With transition-state theory on r2SCAN+rVV10, we obtain for one He atom in organosilicate glass (SiCOH) with 25% of its bridges as Si-CH2-Si (Si32C16O48H32 model) (diffusion bottleneck in a single cell, its center 1.88 Å from the closest atom of the guest-free glass, closest contact d(He–H) = 2.03 Å) (remark: not checked against measurements; the glass is a bond-switching model; uncertain by an order of magnitude or more; a real film may be far more permeable) a log10 of the permeability in mol/(m s Pa) (that cell's, dilute gas, 25 °C) of -14.3, a log10 of the permeability in mol/(m s Pa) (that cell's, dilute gas, 200 °C) of -13.7 and a log10 of the permeability in mol/(m s Pa) (that cell's, dilute gas, 400 °C) of -13.4.

Calculations on an Ag substitutional on Si in Si2 Ti1 (Fddd) with optB86b-vdW on r2SCAN geometries (remark: not checked against measurements) yield a solution energy (against bulk Ag and bulk Si) of 2.23 eV.

Calculations on a Zn atom (neighbours O at 1.92, 1.94, 1.96 and 2.12 Å; H at 1.73 Å; nearest metal In at 2.93 Å; 1.73 Å from the defect) at interstitial H (charge 0; as H on metal; nearest metals Zn at 1.7 Å, In at 2.5 Å, Ga at 2.6 Å, In at 2.7 Å and In at 2.7 Å) in amorphous In-Ga-Zn oxide (In:Ga:Zn = 2:1:1) with HSE06 on r2SCAN geometries (remark: a learned potential made the glass; the isotropic part lacks core polarization; this form is never the stable one in HSE06) yield an isotropic ⁶⁷Zn hyperfine coupling of -70.7 MHz, a principal ⁶⁷Zn hyperfine value (smallest in size) of -56.5 MHz, a principal ⁶⁷Zn hyperfine value (middle in size) of -64.7 MHz and a principal ⁶⁷Zn hyperfine value (largest in size) of -90.8 MHz.

With HSE06 ΔSCF on r2SCAN+rVV10 geometries, we obtain for a C atom (bonded to H and 2 C) of intact adsorbed acetylacetone (enol) on hydroxylated (-111) surface of monoclinic HfO2 with 2.3 terminal and 2.3 bridging OH groups per nm² (surface concentration Γ = 0.76 nm⁻²) (remark: its lab check passed, but had no case like this; at best metastable, as a reacted form is lower; a bond of the surface opens) a core-level C 1s binding energy (from the vacuum level of the adsorbate-free surface, calibrated to one measured line) of 288.86 eV.

Calculations on the reaction Si-N + H2 → Si-H + H-N of one molecule with one Si-N bond in SiBCN (amorphous, 8 at% H, model formula Si28B24N54C8H10) (average of 3 typical bonds) with PBE0-D3(BJ) on r2SCAN+rVV10 geometries (remark: barely checked against measurements; the glass is a bond-switching model; this glass's gap and easiest reactions may be those of defects; probably about 0.2 eV too low, to judge by coupled cluster on molecules; many such bonds gave no path; at some sites the attacked bond doesn't fully break) yield a transition-state energy (relative to the free gas and the empty glass) of 2.47 eV and an activation barrier (from the molecule's lowest state beside the bond) of 2.36 eV.

Calculations on the reaction ZnEt2 → C4H9Zn* + H* (by C-H scission; ZnEt2 = diethylzinc) at a full inhibitor layer of (dimethylamino)trimethylsilane (bound by SiMe3(NMe2) → SiC5H14N* + ½ H2; 2.0 per nm²) on bare Mo(110) (1.54 nm² cell, gas at 10 Pa) with transition-state theory on rev-vdW-DF2//r2SCAN+rVV10 (remark: not checked against measurements; an unconfirmed saddle; the inhibitors move aside, over an unknown barrier; with estimated vibrations) yield a Arrhenius activation energy of the reaction from the adsorbed state (250 °C) of 0.39 eV, a log10 of the rate constant of the reaction from the adsorbed state in s⁻¹ (250 °C) of 9.4 and a log10 of the reaction probability per collision (250 °C) of -0.2.

With r²SCAN, we obtain for an O atom (bonded to 2 In and 1 Ga; 2.87 Å from the defect) at an O vacancy (charge 0; the missing O was bonded to 1 In and 2 Ga; nearest metals Ga at 1.6 Å, In at 1.7 Å, Ga at 2.4 Å, Zn at 2.6 Å and In at 3.4 Å) in a-InGaZnO (In:Ga:Zn = 3:1:1) (remark: such values missed their lab check; a learned potential made the glass) a quadrupole coupling C_Q of ¹⁷O of 4.45 MHz and a field-gradient asymmetry η of 0.73.

With r2SCAN+rVV10, we obtain for wz-Al0.75Sc0.25N with Ge and compensating vacancies on 12.5% and 4.17% of the cation lattice sites, respectively (zero pressure, one Al28Sc12Ge6N48 SQS, single-domain state) (remark: not checked against measurements) an elastic constant C11 of 305 GPa, an elastic constant C12 of 135 GPa, an elastic constant C13 of 108 GPa, an elastic constant C33 of 242 GPa and an elastic constant C44 of 94 GPa.

Calculations on the oxidative addition reaction [Rh(acac)] + SiH2Cl2 → [RhH(SiHCl2)(acac)] in the gas phase (acac: acetylacetonate) with ωB97X-D3(BJ) (remark: a ground state's spin is unsure) yield a transition-state entropy at 298 K and 1 bar (relative to the separated reactants, singlet path, step 2 of 2) of -205.7 J/(mol K) and a zero-point contribution to the transition-state enthalpy (relative to the separated reactants, singlet path, step 2 of 2) of 7.2 kJ/mol.

Calculations on the reaction Ru(EtCp)(dmpd) → C14H19Ru* + H* (by C-H scission, on the surface's metal atoms; Ru(EtCp)(dmpd) = (2,4-dimethylpentadienyl)(ethylcyclopentadienyl)ruthenium) on TiN(100) (clean surface) (surface cell area 1.16 nm², p = 10 Pa) with transition-state theory on rev-vdW-DF2//r2SCAN+rVV10 (remark: this method missed its lab check on sticking probabilities; its electronic state is in doubt) yield a Arrhenius activation energy of the reaction from the adsorbed state (250 °C) of 1.55 eV, a log10 of the rate constant of the reaction from the adsorbed state in s⁻¹ (250 °C) of -2.2, a log10 of the reverse rate constant in s⁻¹ (250 °C) of 4.0 and a log10 of the reaction probability per collision (250 °C) of -11.8.

Calculations on a Ti vacancy in a stack of orthorhombic Hf0.5Zr0.5O2 between TiN(111) electrodes (on a site coordinated to 3 N + 1 O + 1 Zr in the electrode plane adjoining interface 1, at an areal concentration of 6.3×10¹³ cm⁻²) with LAK (remark: one site in one model; the defect moves or rebonds away from this site; includes another atom's leaving its site; includes a wider rearrangement of the stack; another form of the defect shifts it differently; the oxide holds a little charge at the Fermi level; only its sign was checked against measurements) yield a shift of the electron barrier (positive if the effective work function rises) of 0.27 eV.

With HSE06 on r2SCAN geometries, we obtain for a Zn atom (neighbours O at 1.91, 1.95, 1.97 and 2.07 Å; nearest metal Ga at 2.98 Å; 3.6 Å from the defect) at an O vacancy holding one H (charge 0; as H on metal; the missing O was bonded to 2 Ga and 1 Zn; nearest metals Zn at 1.6 Å, Ga at 1.9 Å, Ga at 2.2 Å, Zn at 3.3 Å and Zn at 3.6 Å) in amorphous Ga-Zn oxide (Ga:Zn = 2:1) (remark: a learned potential made the glass; this form is never the stable one in HSE06) a net s spin on the atom (in its PAW sphere) of -0.002 electrons, a net p spin on the atom (in its PAW sphere) of -0.002 electrons and a net d spin on the atom (in its PAW sphere) of 0.002 electrons.

With B2GP-PLYP-D3(BJ)//ωB97X-D3(BJ), we obtain for the gas-phase dissociation tBuOH → (CH3)2COH + CH3 (parent molecule: tert-butanol) (remark: not checked against measurements) a bond dissociation energy at 0 K of 3.50 eV.

With HSE06 on r2SCAN geometries, we obtain for an In atom (bonded to 6 O at 2.10 to 2.21 Å) in amorphous InGaZnO4 quenched at 270 K/ps (non-defective cell, melt-quench realization 4) (remark: such values missed their lab check, which had only other elements; a learned potential made the glass) a quadrupole coupling C_Q of ¹¹⁵In of -156 MHz.

Calculations on an O atom (bonded to 1 In, 2 Ga and 1 Zn; 3.22 Å from the defect) at an O vacancy (charge +2; the missing O was bonded to 2 In and 1 Ga; nearest metals Ga at 2.0 Å, Ga at 2.4 Å, In at 2.4 Å, In at 3.0 Å and Ga at 3.0 Å) in a-InGaZnO (In:Ga:Zn = 1:3:2) with LAK on r2SCAN geometries (remark: such values missed their lab check; a learned potential made the glass; includes a lasting rearrangement of the glass) yield a quadrupole coupling C_Q of ¹⁷O of -2.06 MHz.

Calculations on a pair made of a Mg substitutional on Al and H in an interstitial position in alpha-Al2O3 (charge +2, spin 1, about C1 symmetry, nucleus: O with 4 Al at 1.88 to 2.03 Å, 4.47 Å from the atom with the most spin) with HSE yield an isotropic ¹⁷O hyperfine coupling a of -11.9 MHz, an axial ¹⁷O hyperfine coupling b (A∥ = a + 2b) of -13.6 MHz, a quadrupole coupling eQVzz/h of ¹⁷O of -1.08 MHz, a field-gradient asymmetry η of 0.87, a net spin on the atom (in its Voronoi cell) of 0.156 electrons and a net s spin on the atom (in its PAW sphere) of 0.004 electrons.

With r2SCAN+rVV10, we obtain for monoclinic HfO2, space group P21/c, doped with strontium (3.12% of cation sites) and containing 1.56% compensating oxygen vacancies (epitaxially strained to the (001) plane of the polar phase at +1% biaxial strain, in its own lowest-energy orientation, single Hf31SrO63 SQS) a mean Born effective charge of Sr of 2.67 e, a mean Born effective charge of Hf of 5.10 e and a mean Born effective charge of O of -2.55 e.

Calculations on the reaction HF(g) → HF(surface, split or whole) on HF/GaAs(110) (2.2 molecules nm⁻² adsorbed on the clean surface) (1.35 nm² supercell) with (RPA+rSE)@PBEsol//r2SCAN+rVV10 (remark: r2SCAN+rVV10 missed its lab check on metals) yield a mean reaction energy (from zero up to this coverage) of -1.15 eV.

With r2SCAN+rVV10, we obtain for a freestanding (100)-oriented monoclinic ZrO2 (P21/c) thin film with a thickness of 7 cation layers (unpassivated) (remark: this method missed its lab check) a change from the bulk in the spacing between cation layers 1 and 2 (counted from the face with the higher vacuum level) of -2.1 %, a change from the bulk in the spacing between cation layers 2 and 3 (counted from the face with the higher vacuum level) of 0.3 %, a change from the bulk in the spacing between cation layers 3 and 4 (counted from the face with the higher vacuum level) of -0.2 %, a change from the bulk in the spacing between cation layers 4 and 5 (counted from the face with the higher vacuum level) of 0.0 %, a change from the bulk in the spacing between cation layers 5 and 6 (counted from the face with the higher vacuum level) of -1.4 % and a change from the bulk in the spacing between cation layers 6 and 7 (counted from the face with the higher vacuum level) of -1.7 %.

With r²SCAN, we obtain for an In atom (bonded to 5 O at 2.08 to 2.28 Å) in a-InGaZnO (In:Ga:Zn = 2:2:1) (non-defective cell, melt-quench realization 2) (remark: such values missed their lab check, which had only other elements; a learned potential made the glass) a quadrupole coupling C_Q of ¹¹⁵In of -188 MHz and a field-gradient asymmetry η of 0.78.

Calculations on a substitutional Ti impurity in diamond (C) (charge -1, spin 1/2, about D2d symmetry, nucleus: C with 4 C at 1.54 Å, 4.36 Å from the atom with the most spin, mean of 8 alike) with PBEsol on HSE06 geometries yield an isotropic ¹³C hyperfine coupling a of 4.01 MHz, an axial ¹³C hyperfine coupling b (A∥ = a + 2b) of 0.30 MHz and a net spin on the atom (in its Voronoi cell) of 0.002 electrons.

Calculations on the gas-phase reaction GaBr3(AsH3) → GaBr3 + AsH3 with a collision-limit estimate on ωB97M-V//PBE0-D3(BJ) (remark: not checked against measurements) yield a log10 of an upper bound on the high-pressure rate constant in s⁻¹ (200 °C) of 12.2.

Calculations on the reaction aniline → NHPh* + H* (by N-H scission) on amorphous WO3 with an OH density of 4.1 nm⁻², as a model of native W oxide (surface cell area 1.46 nm²) with HSE06-D3(BJ)//r2SCAN+rVV10 (remark: not checked against measurements; one patch of a glass that a learned potential made) yield a reaction energy (from the separated reactants to the adsorbed products) of -0.52 eV.

Calculations on Ge2 La1 Pd2 (I4/mmm) (r2SCAN-relaxed structure) with LAK yield a mean Fermi velocity of 7.01 ×10⁵ m/s.